{"compound": "amorphous InGaZnO4 with 6.9 OH per nm²", "system": "band of the bend of OH bonded to two Zn (the higher in wavenumber of 2 such; one mode per cell) at the reacting site after the step O-H* + HfCl4 → O-HfCl3* + HCl, 1.2 nm² cell", "method": "rev-vdW-DF2", "remark": "such values missed their lab check in r2SCAN+rVV10; one small patch, and a learned potential made the glass; the product may have lower forms", "harmonic normal-mode frequency [cm⁻¹]": 816}
{"compound": "formation of HCO* and H* from HCHO* on the Ru(0001) slab with EtCp preadsorbed at a surface density of 1.9 nm⁻²", "system": "1.59 nm² cell", "method": "rev-vdW-DF2", "carbon-hydrogen distance in the activated complex (bond being broken) [Å]": 1.57, "rigid-slab imaginary frequency at the first-order saddle point, given as a positive number [cm⁻¹]": 678, "Bader charge on the adsorbate in the transition state (net) [e]": -0.71, "change in forward activation energy on including zero-point energy [eV]": -0.09}
{"compound": "a-GaZnO (Ga:Zn = 1:5)", "system": "O atom (bonded to 1 Ga and 2 Zn; 3.84 Å from the defect) at an O vacancy holding two H (charge +2; as one H on metal and a hydroxyl; the missing O was bonded to 2 Ga and 1 Zn; nearest metals Ga at 1.7 Å, Zn at 2.0 Å, Ga at 2.9 Å, Zn at 3.0 Å and Ga at 3.3 Å)", "method": "LAK on r2SCAN geometries", "remark": "such values missed their lab check; a learned potential made the glass", "¹⁷O C_Q [MHz]": 4.43}
{"compound": "amorphous multicomponent oxide with In, Ga and Zn cations in a mole ratio of 3:2:1", "system": "Ga atom (neighbours O at 1.84, 1.92, 2.00 and 2.02 Å; H at 1.75 Å; nearest metal In at 3.04 Å; 1.75 Å from the defect) at an O vacancy holding one H (charge +1; as H on metal; the missing O was bonded to 2 In and 1 Ga; nearest metals Ga at 1.8 Å, In at 2.2 Å, In at 2.3 Å, In at 3.6 Å and Ga at 3.7 Å)", "method": "r2SCAN", "remark": "not checked against measurements; a learned potential made the glass; without the cell's charged background, about 0.2 eV higher per unit of positive charge; with the core hole its sign may differ", "Ga 1s binding energy shift in the initial-state approximation, relative to the Ga mean in the pristine film [eV]": 0.17, "initial-state Ga 1s core-level shift (CLS) from the same atom's binding energy in the pristine structure [eV]": 0.60}
{"compound": "wurtzite GaN", "space_group": "P63mc", "system": "Li on Ga's site next to a vacancy of N, charge 0, spin 1/2, about Cs symmetry, nucleus: Ga with 4 N at 1.93 to 1.99 Å, 5.27 Å from the atom with the most spin, mean of 2 alike", "method": "HSE06", "remark": "this charge is never the stable one", "⁶⁹Ga quadrupole coupling constant [MHz]": 15.0, "quadrupolar asymmetry parameter η_Q": 0.36, "local spin population from Voronoi analysis [electrons]": 0.004, "s-orbital spin population in the atom's PAW sphere [electrons]": 0.001, "integrated p spin density inside the atomic PAW sphere [electrons]": 0.002, "d contribution to the site's PAW-sphere spin magnetisation [electrons]": 0.001}
{"compound": "OH-terminated Si(111) (one OH per surface Si atom)", "system": "band of the rock of CH3 bonded to Si (mixed with the antisymmetric Si-C stretch of CH3 bonded to Si; the 2nd highest in wavenumber of 3 such; 2 modes per cell) at the reacting site after the step O-H* + SiMe3(NMe2) → O-SiMe3* + HNMe2, 1.2 nm² cell", "method": "r2SCAN+rVV10", "remark": "not checked against measurements; an idealized termination; the product may have lower forms", "surface-normal component of the infrared intensity per cell [km/mol]": 0.2}
{"compound": "P diffusion along the coincidence interface of Rh(111) with O-terminated α-quartz SiO2(0001)", "system": "matched at 13:4 surface cells, rotated by 13.9°, SiO2 strained by -1.5% and -1.5%", "method": "r2SCAN", "remark": "this method missed its lab check; an idealized interface; metastable, as the host can rebuild around the defect", "phosphorus interstitial or interstitialcy migration barrier in the [-101] direction [eV]": 1.81, "phosphorus interstitial or interstitialcy migration barrier in the [1-21] direction [eV]": 1.81}
{"compound": "Si on Ga's site with added H near the interface of Al2O3 on Al0.25Ga0.75N(0001)", "system": "3.4 Å into the Al0.25Ga0.75N from interface 1, the Ga face, (0001), of Al0.25Ga0.75N against Al2O3", "method": "r2SCAN", "remark": "one site in one model; the passivant doesn't stay bonded at the defect; not checked against measurements", "hydrogen binding energy relative to the interstitial 5.0 Å inside Al0.25Ga0.75N, with the Fermi level at the valence band maximum of Al0.25Ga0.75N (positive if bound) [eV]": -0.05, "dissociation energy to interstitial H 5.0 Å inside the Al0.25Ga0.75N, Fermi level at the middle of the Al0.25Ga0.75N band gap [eV]": -0.05}
{"compound": "the gas-phase ion-pair formation e⁻ + CuF(hfac) → CuF⁺ + hfac⁻ + e⁻", "system": "hfac: hexafluoroacetylacetonato", "method": "PBE0-D3(BJ)//ωB97X-D3(BJ)", "remark": "not checked against measurements", "0 K thermochemical threshold energy [eV]": 9.68}
{"compound": "zinc-blende GaAs", "space_group": "F-43m", "system": "Si on As's site next to a vacancy of As, net spin 1 μB at charge +1 and 0 μB at charge 0", "method": "r2SCAN", "remark": "one charge is never the lowest (negative U); one charge would lose its carrier to a band; this method missed its lab check", "trap level E_t − E_v (+1/0) [eV]": -0.09, "trap depth E_c − E_t (+1/0) [eV]": 1.05}
{"compound": "bare Mo(110)", "system": "N atom (bonded to 2 C and Si) of intact adsorbed SiH2(NMe2)2, coverage 0.89 per nm²", "method": "RPBE ΔSCF on r2SCAN+rVV10 geometries", "remark": "its lab check passed, but had no case like this", "N 1s BE (vs. E_F, one-point calibration to experiment) [eV]": 398.43}
{"compound": "hexagonal Al0.67Sc0.33N (layered, basal planes fixed flat) with site occupancies of 8.33% Hf (cation) and 8.33% C (anion)", "system": "stress-free, one quasi-random Al28Sc16Hf4C4N44 cell", "method": "HSE06 on r2SCAN+rVV10 geometries", "remark": "not checked against measurements", "energy difference from the wurtzite phase, E − E_wurtzite [meV per formula unit]": 69.4}
{"compound": "polar orthorhombic (Pca21) Hf0.5Zr0.5O2 with Al on 3.12% of the cation sites and H on 1.56% of the anion sites", "system": "stress-free, one quasi-random Zr16Hf15AlO63H cell", "method": "r2SCAN+rVV10", "direction-averaged clamped-strain static permittivity": 22.8, "static dielectric constant for E ∥ a (long axis), clamped cell": 19.7, "constant-strain static dielectric constant, b-axis component": 24.7, "ε_cc(0) at fixed strain, c being the polar axis": 24.0}
{"compound": "wurtzite CdS (P63mc) with Ga on 1.39% of the Cd sites (2.8×10²⁰ cm⁻³)", "system": "periodic array of neutral dopants, at the undoped r2SCAN+rVV10 lattice, no spin-orbit coupling", "method": "TASK on r2SCAN geometries", "remark": "not checked against measurements", "host-core-aligned shift of the valence band maximum (VBM) with doping [eV]": -0.024, "Bloch spectral weight of the VB edge [%]": 98, "percentage contribution of gallium to the valence band maximum (VBM) [%]": 0.0, "doping-induced conduction band edge shift (aligned at the host cores) [eV]": -0.085, "CBM spectral weight [%]": 96, "CBM weight on Ga [%]": 3.1}
{"compound": "α-cristobalite SiO2(101) with 4.9 Q3 silanols (single Si-OH) per nm²", "system": "reaction O-AlMeCl* + O3 → O-AlCl(CH2-OOOH)* (oxidant's insertion; following O-H* + AlMe2Cl → O-AlMeCl* + CH4; the grafted Al is bonded to one O and one OH of the surface), 1.63 nm² cell", "method": "r2SCAN+rVV10", "remark": "not checked against measurements; one determinant describes ozone poorly; the saddle may be that of another motion", "E_a (relative to the adsorbed state) [eV]": 0.45, "apparent activation energy (TS relative to the separated reactants) [eV]": 0.03, "reverse barrier [eV]": 2.19, "max(E_j − E_i) over all states i and later states j of the reaction path [eV]": 0.45}
{"compound": "an extra Br atom in amorphous Ti37Al27C36", "system": "mean over cells", "method": "r2SCAN on a learned potential's geometries", "remark": "the chain of hops may not join up in DFT; a learned potential made the glass", "average hopping distance along the lowest-barrier endless path [Å]": 1.3}
{"compound": "the gas-phase dissociative electron attachment e⁻ + Mn(SiH3)(CO)4 → Mn(CO)4⁻ + SiH3", "method": "r2SCAN-D4//ωB97X-D3(BJ)", "remark": "not checked against measurements", "0 K thermochemical threshold energy [eV]": -0.07}
{"compound": "the transition state in the aqueous cleavage of the Si-H bond of SiH(SiH3)2-H (a cluster model of silicon) by HF", "system": "1 further explicit water, etchant at 1 mol/L, direct path with no adduct; at this point: Si-F forms, Si-H breaks and H transfer", "method": "B3LYP-D4/C-PCM", "internuclear distance of the scissile Si–H bond to the leaving group [Å]": 1.593, "modulus of the imaginary frequency ω_i [cm⁻¹]": 136, "r(Si–F, forming) [Å]": 1.736, "∠(incoming group···central atom–leaving group) [°]": 83}
{"compound": "bimolecular gas-phase exchange WBr5 + AlI3 → WBr4I + AlBrI2", "method": "ωB97M-V//ωB97X-D3(BJ)", "remark": "not checked against measurements; strong spin-orbit coupling is left out", "ΔH_rxn at 298 K [kJ mol⁻¹]": -7.6, "ΔG_rxn (100 °C, 1 bar) [kJ mol⁻¹]": -11.4, "ΔG_rxn (200 °C, 1 bar) [kJ mol⁻¹]": -12.3, "ΔG_rxn (300 °C, 1 bar) [kJ mol⁻¹]": -13.1, "ΔG_rxn (400 °C, 1 bar) [kJ mol⁻¹]": -13.9}
{"compound": "amorphous solid Co35W65", "system": "melt-quenched, begun with parallel moments, atoms at rest, two spin channels in parallel", "method": "r2SCAN + Kubo-Greenwood on PBEsol geometries", "remark": "the same calculation in PBEsol missed its lab check on glasses; spin mixing could raise it; not fully relaxed; this functional tends to overestimate metals' moments; a learned potential made the glass", "ρ_res [uOhm cm]": 135}
{"compound": "Sb-site-doped InSb (F-43m) with 4.5×10²⁰ Ge atoms per cm³ (3.12% of that sublattice)", "system": "periodic array of neutral dopants, at the undoped r2SCAN+rVV10 lattice, no spin-orbit coupling", "method": "LAK on r2SCAN geometries", "remark": "the same calculation in HSE06 missed its lab check", "calculated doped-minus-undoped band gap difference using the host-like band edges [eV]": -0.035}
{"compound": "monoclinic hafnia", "system": "(v_O + W_Hf) complex, on the O site with 3 Hf neighbours at a mean 2.08 Å, net spin 1 μB at charge +3 and 2 μB at charge +2", "method": "DD-r2SCAN", "remark": "the spin is unsure; the pair isn't bound at some charges; the host also self-traps holes; such barriers missed their lab check, and real ones can be far lower", "hole capture barrier E_b (classical, CCD, initial charge state q = +2) [eV]": 1.10, "non-radiative hole-capture barrier by Marcus theory, starting from charge state +2 [eV]": 1.03}
{"compound": "surface-hydroxylated α-Al2O3(1-102) with both non-bridging (4.1 nm⁻²) and bridging (4.1 nm⁻²) OH", "system": "band of the O-H stretch of hydrogen-bonded OH bonded to three Al (the 3rd highest in wavenumber of 3 such; one mode per cell) at the reacting site after the step O-H* + SiMe3(NMe2) → O-SiMe3* + HNMe2, 1.2 nm² cell", "method": "PBEsol", "remark": "such values missed their lab check in r2SCAN+rVV10; the product may have lower forms", "harmonic normal-mode frequency [cm⁻¹]": 2294}
{"compound": "short-circuited Rh(001)/Hf0.5Zr0.5O2(001)/Rh(001) capacitor with the film in the ferroelectric Pca2_1 phase", "system": "8 cation planes thick, ordered alloy, fcc Rh strained to fit the film, abrupt single-domain model, polarization counted from cubic fluorite", "method": "TASK on r2SCAN+rVV10 geometries", "remark": "the same calculation in r2SCAN+rVV10 missed its lab check; the electrode is strained by up to 6.2%; an electrode reconstructed; includes any change in the interface's bonding", "change in electron Schottky barrier height on polarization reversal (P away from minus toward the electrode) [eV]": -0.73}
{"compound": "a-InGaO (In:Ga = 1:5)", "system": "O atom (bonded to 1 In and 2 Ga; 2.98 Å from the defect) at interstitial H (charge +1; as a hydroxyl; nearest metals Ga at 2.4 Å, Ga at 2.5 Å, Ga at 2.9 Å, In at 3.0 Å and Ga at 3.1 Å)", "method": "HSE06 on r2SCAN geometries", "remark": "such values missed their lab check; a learned potential made the glass; includes a lasting rearrangement of the glass", "¹⁷O C_Q [MHz]": 4.90}
{"compound": "MgO (magnesium oxide)", "space_group": "Fm-3m", "system": "(Li_Mg + B_Mg) complex, in its lowest form at each charge", "method": "HSE06", "remark": "the supercell may bias an open shell's anisotropy; not checked against measurements", "biaxial strain coefficient of the defect formation energy ((001) plane, tensile positive), lowest value over all orientations, charge state +1, Fermi energy at the valence-band edge [meV/%]": -28, "upper bound over defect orientations of the formation energy change per unit tensile biaxial strain in the (001) plane, charge +1, Fermi level at VBM [meV/%]": -22, "minimum ∂E_form/∂ε over orientations, uniaxial tension along [110] with lateral relaxation, charge state +1, Fermi level at E_v [meV/%]": -41, "formation energy change per unit tensile strain under [110] uniaxial stress, highest value over orientations, q = +1, E_F at the valence band maximum [meV/%]": 20}
{"compound": "Ge", "space_group": "Fd-3m", "system": "interstitial Ti at the 30° Shockley partial, Burgers vector 1/6⟨112⟩, line along ⟨110⟩, glide plane (111), core structure: glide set, with its core atoms paired along the line, one defect per 16.1 Å of line", "method": "dielectric-dependent r2SCAN hybrid on r2SCAN geometries", "remark": "the same calculation in r2SCAN missed its lab check in Si; an electronic state is unsure", "binding energy to the dislocation (positive = attractive) for a mid-gap Fermi level, charge state 0 at the core and +1 in the bulk [eV]": 0.22}
{"compound": "a Si dangling bond (backed by two Si and one O) with added SH near the interface of La-doped HfO2/SiO2 on Si(001)", "system": "0.4 Å into the Si from interface 4, the lower (001) face of Si against SiO2", "method": "HISS", "remark": "one site in one model; the site was built around H, so may be tight; a lower structure may be missing; its depth differs with its charge; not checked against measurements", "passivation reaction energy (negative if exothermic) exchanging atoms with orthorhombic S8 and H2 molecules (Fermi level at mid-gap of Si) [eV]": -2.26, "passivation reaction energy ΔE_r (products minus reactants, H2S source, 1/2 H2 by-product, E_F at mid-gap of Si) [eV]": -1.77}
{"compound": "ordered AlSb0.75As0.25", "space_group": "P-43m", "system": "Y_Al defect, an ordered alloy", "method": "HSE06", "sole stable charge state [e]": 0.00}
{"compound": "Pd segregant at the N-terminated Mo(110)/TiN(111) coincidence interface", "system": "substituting on the most open Mo site, one solute atom per 0.98 nm², matched at 14:13 surface cells, rotated by 0.8°, TiN strained by 0.2% and -2.7%", "method": "r2SCAN", "remark": "not checked against measurements; an idealized interface, with no sites tried inside the TiN", "energy change on moving the solute from a substitutional site in bulk Mo to the segregation site [eV]": -0.49}
{"compound": "β-Ga2O3", "space_group": "C2/m", "system": "Li on Ga's site next to Si on Ga's site, charge 0, spin 1/2, on the Ga site with 4 O at a mean 1.84 Å and the Ga site with 4 O at a mean 1.84 Å, about C1 symmetry, nucleus: Ga with 4 O at 1.83 to 1.87 Å, 3.34 Å from the atom with the most spin", "method": "r2SCAN on HSE06 geometries", "remark": "the isotropic part lacks core polarization; in a test radical the isotropic part was over 25% off the all-electron value", "A_iso(⁶⁹Ga) [MHz]": -20.6, "b(⁶⁹Ga) (axial hf term, A∥ = a + 2b) [MHz]": 0.59}
{"compound": "F-covered HfN(100) at a coverage of 1.2 F atoms/nm², starting from the clean surface", "system": "0.81 nm² cell", "method": "r2SCAN+rVV10", "remark": "from a provisional projection", "mean ICOHP of the intact Hf–N back bonds before modification, for surface Hf bonded to 1 F of the added atoms [eV]": -4.08, "mean ICOHP per intact Hf–N back bond in the modified surface, surface Hf carrying 1 added F [eV]": -3.66}